Crystal & Space group & Case & Theory & Remark & Defect formation energy [eV] \\
\hline
Pb$_{2}$SSe & #129 & neutral Pb-on-Se antisite defect (Pb$_{Se}$), vs. pure elements, 32 atoms/cell & SevenNet-l3i5 (machine-learned potential) & - & 2.41 \\
Mg4AlSb & R-3m & neutral Mg interstitial, 24-atom cell, from the pure elements & DFT-PBE & doubtful: it includes the strain energy of another functional's geometry & 0.60 \\
Zr$_{5}$CN$_{4}$ & #166 & neutral N vacancy (V$_{N}$) (site 2 of 2), vs. pure elements, 30 atoms/cell & MACE-MPA-0 (machine-learned potential) & - & 3.03 \\
Ir4In5Ga3 & P-43m & neutral Ga-on-In antisite (site 3 of 3), 48-atom cell, from the pure elements & DFT-r2SCAN & - & -0.58 \\
Al$_{6}$N$_{5}$P & #156 & neutral N vacancy (V$_{N}$) (site 1 of 5), vs. pure elements, 36 atoms/cell & PET-OMat-S (machine-learned potential) & - & 4.92 \\
Ga$_{2}$In$_{4}$P$_{3}$As$_{3}$ & #8 & neutral Ga-on-In antisite defect (Ga$_{In}$) (site 3 of 4), vs. pure elements, 36 atoms/cell & SevenNet-0 (machine-learned potential) & - & -0.33 \\
In$_{3}$P$_{2}$As & #156 & neutral In vacancy (V$_{In}$) (next to 4 P), vs. pure elements, 24 atoms/cell & DFT-r2SCAN & doubtful & 4.57 \\
LiOH (lithium hydroxide) & #129 & neutral Li vacancy (V$_{Li}$), vs. pure elements, 48 atoms/cell & r2SCAN+D3(BJ) & - & 5.52 \\
CdPbTe$_{2}$ & #166 & neutral Pb vacancy (V$_{Pb}$), vs. pure elements, 28 atoms/cell & AM05 & doubtful: it includes the strain energy of another functional's geometry & 1.35 \\
GaAl$_{3}$P$_{4}$ & #215 & neutral P vacancy (V$_{P}$), vs. pure elements, 32 atoms/cell & DFT-PBEsol & - & 3.98 \\
rock-salt ScP & Fm-3m & neutral O interstitial, 32-atom cell, P-rich & DFT-PBEsol & - & -1.52 \\
ScYN$_{2}$ & #156 & neutral Li at an interstitial site (Li$_{i}$), vs. pure elements, 36 atoms/cell & optB86b-vdW & doubtful: it includes the strain energy of another functional's geometry & 1.72 \\
Al$_{4}$CuRu & #97 & neutral C at an interstitial site (C$_{i}$), vs. pure elements, 24 atoms/cell & MACE-MPA-0 (machine-learned potential) & - & 1.23 \\
Si$_{4}$C$_{3}$Ge & #121 & neutral C vacancy (V$_{C}$) (site 2 of 2), vs. pure elements, 32 atoms/cell & DFT-PBE & - & 0.99 \\
Cu$_{3}$Co$_{3}$Fe$_{2}$ & #99 & neutral Co vacancy (V$_{Co}$) (next to 4 Co, 4 Cu and 4 Fe), vs. pure elements, 32 atoms/cell & DFT-r2SCAN & doubtful: it includes the strain energy of another functional's geometry & 1.10 \\
GaSb (gallium antimonide) & - & neutral Ga-on-Sb antisite defect (Ga$_{Sb}$), 32-site supercell, μ_Sb at the Sb-rich limit & DFT-PBE & doubtful & 1.05 \\